Calculated properties

BrHOSr (P63mc), N at the O position, 1 in every 8 substituted | PBE0 | net spin moment of the cell: 1 μB
ordered Rb0.2K0.8F, (110) film, approximately 11 Å thick, {321} in cubic notation, with cesium replacing the outermost potassium | SOGGA | ionization potential: 5.07 eV
AsBaO5Pd (C2/c), C at the As position, 1 in every 4 substituted | PBEsol (remark: doubtful: the moment doesn't fit the electron count, so bands are partly filled on this k-mesh) | calculated widest gap near the Fermi level: 1.222 eV | calculated gap between filled and empty levels: 0.000 eV
ordered LaNi2In0.5Ga1.5 (P-4m2), neutral La-on-Ga antisite (4-fold site), 30-atom host supercell | optPBE-vdW | density of states within about 0.4 eV of the Fermi level: 0.749 states/eV per atom
AgAu3Sn3 (R-3) | PBEsol | elastic constant C33: 103.4 GPa | elastic constant C44: 8.45 GPa | Poisson's ratio (Hill average): 0.424 | longitudinal speed of sound in a polycrystal: 2.725 km/s | transverse speed of sound in a polycrystal: 0.992 km/s | elastic Debye temperature: 118.1 K
AsCa2H (P4/nmm), (100) surface, film thickness 4.4 Å | r2SCAN | ionization potential: 3.72 eV
Sb2Se2Te (R3m), Bi substituting for Sb (next to 6 Se), 1 in 14 | HSE06+D3(BJ) | calculated widest gap near the Fermi level: 0.608 eV | calculated gap between filled and empty levels: 0.608 eV
Sn2S3 (R-3) | HSE06 | calculated band gap: 0.98 eV [measured: Sn2S3 (Pnma): band gap = 1.1 eV]
BaPPd, (11-20) film, film thickness ~8 Å, plane indexed on the ordered lattice | PBEsol | density of states within about 0.2 eV of the Fermi level: 0.782 states/eV per atom
ordered Ta0.625Nb0.375N (Amm2) | PET-OMat-S (machine-learned potential) | volume: 10.8 Å³ per atom
As2MnSc6, (10-10) film, roughly 12 angstroms thick, using the ordered phase's crystallographic axes, outermost scandium atoms replaced by lanthanum | HSE06 | calculated band gap: 0.00 eV
Au3In3Sn (R-3) | PBEsol | density of states within about 0.4 eV of the Fermi level: 0.391 states/eV per atom